{"formula": "Ti2CN", "sg": "R-3m", "case": "(10-10) surface, 3.5 Å film", "xc": "GGA-PBEsol", "mean density of states in a window of roughly ±0.2 eV centred on E_F [states/eV per atom]": 0.373}
{"formula": "CN2Nb2V(110)", "sg": "I4/mmm, tetragonal", "case": "6.5 Å thick film", "xc": "GGA-PBEsol", "mean density of states in a window of roughly ±0.2 eV centred on E_F [states/eV per atom]": 0.674}
{"formula": "C3Nb2Ta(10-10)", "sg": "P-3m1, trigonal", "case": "8.2 Å thick film", "xc": "GGA-PBE", "mean density of states in a window of roughly ±0.2 eV centred on E_F [states/eV per atom]": 0.376}
{"formula": "Fe2H2TiZr(010)", "sg": "Amm2, orthorhombic", "case": "6.0 Å thick film", "xc": "r²SCAN", "remark": "doubtful", "mean density of states in a window of roughly ±0.2 eV centred on E_F [states/eV per atom]": 0.459, "spin polarisation in the vicinity of the Fermi level [%]": -41.27, "maximum atom-resolved spin moment [μB]": 2.376}
{"formula": "BaGeIn2Si(100)", "sg": "I4mm, tetragonal", "case": "6.9 Å thick film", "xc": "GGA-PBEsol", "remark": "doubtful", "mean density of states in a window of roughly ±0.2 eV centred on E_F [states/eV per atom]": 0.324}
{"formula": "TaZrCN", "sg": "P4/mmm", "case": "(110) surface, 9.0 Å film", "xc": "GGA-PBEsol", "mean density of states in a window of roughly ±0.2 eV centred on E_F [states/eV per atom]": 0.410}
{"formula": "Fe3NiB2", "sg": "Fmm2", "case": "(110) surface, 3.6 Å film", "xc": "GGA-PBEsol", "remark": "doubtful", "mean density of states in a window of roughly ±0.2 eV centred on E_F [states/eV per atom]": 0.732}
{"formula": "GeSe2 (germanium diselenide)", "sg": "P-3m1, trigonal", "case": "isolated sheet, 2-layer-thick film", "xc": "GGA-PBE", "mean density of states in a window of roughly ±0.2 eV centred on E_F [states/eV per atom]": 0.263}
{"formula": "Pd (palladium)", "case": "(001) face, 11.7 Å thick film", "xc": "vdW-DF-cx", "mean density of states in a window of roughly ±0.2 eV centred on E_F [states/eV per atom]": 2.096}
{"formula": "AuInSn(110)", "sg": "I4mm, tetragonal", "case": "4.7 Å thick film", "xc": "GGA-PBE", "mean density of states in a window of roughly ±0.2 eV centred on E_F [states/eV per atom]": 0.506}
{"formula": "Cu2Ni(010)", "sg": "Immm, orthorhombic", "case": "10.6 Å thick film", "xc": "r²SCAN", "mean density of states in a window of roughly ±0.2 eV centred on E_F [states/eV per atom]": 0.705}
{"formula": "InTe", "sg": "Fm-3m", "xc": "GGA-PBE", "mean density of states in a window of roughly ±0.2 eV centred on E_F [states/eV per atom]": 0.496}